DFT results

crystal & symmetry & case & functional & remark & result \\
\hline
niobium vanadium sulfide (NbVS$_4$) & C2/m, #12 & - & vdW-DF2 & - & density of states within about 0.4 eV of the Fermi level 0.481 states/eV per atom; spin polarisation near the Fermi level -29.67 %; largest spin moment on one atom 1.033 μB \\
TiMnTe4 & P-3m1 & +1.5% biaxial strain in the (0001) plane & rev-vdW-DF2 & - & net magnetic moment 0.45 μB/atom \\
ordered MgS$_{0.25}$Se$_{0.5}$Te$_{0.25}$ & C222, #21 & -1.6% axial strain in the [001] direction & r2SCAN meta-GGA & - & mean electron effective mass 0.24 m_e \\
ZrTa2Ti3Sn3 & Amm2 & on the lattice of Hf2ZrTi3Sn3 & r²SCAN+SOC & - & density of states within about 0.2 eV of the Fermi level 0.647 states/eV per atom \\
ordered In$_{0.8}$Al$_{0.2}$P$_{0.4}$Sb$_{0.6}$ & C2, #5 & - & N12 & doubtful: it includes the strain energy of another functional's geometry & formation energy 0.12 eV/atom \\
Au-Ag-Sn compound Au$_3$AgSn$_3$ & Cm, #8 & - & r2SCAN meta-GGA & doubtful: it includes the strain energy of another functional's geometry & formation energy -0.02 eV/atom \\
scandium gallium silicide (Sc$_6$GaSi) & P-6m2, #187 & - & DFT (PBEsol) & - & calculated band gap 0.00 eV \\
Ti-Nb-Mo-Ni compound Ti$_2$Nb$_2$MoNi & P4mm, #99 & biaxially strained by -3% in the (110) plane & r2SCAN meta-GGA & - & lattice constant a 3.164 Å; lattice constant c 9.292 Å; density 7.806 g/cm³; mean distance to the nearest neighbour 2.618 Å; shortest distance from Nb to its first shell of neighbours 2.595 Å; longest distance from Nb to its first shell of neighbours 3.249 Å \\
SiGe5 & P21/m & - & TM & doubtful: it includes the strain energy of another functional's geometry & formation energy 0.01 eV/atom \\
Zr3ReAl3Si2 & P-62m & - & r2SCAN meta-GGA & - & bulk modulus 139 GPa \\
molybdenum iridium nickel silicide (Mo$_3$Ir$_2$NiSi$_3$) & P3m1, #156 & - & PET-OMat-S (machine-learned potential) & - & shear modulus (Hill average) 31.55 GPa; Young's modulus (Hill average) 89.51 GPa; elastic constant C11 211.3 GPa; elastic constant C12 171.8 GPa; elastic constant C13 152.8 GPa; elastic constant C33 273.8 GPa \\
zirconium molybdenum vanadium nitride (ZrMoVN$_3$) & Imm2, #44 & - & HSE06 hybrid DFT & - & density of states within about 0.2 eV of the Fermi level 0.411 states/eV per atom \\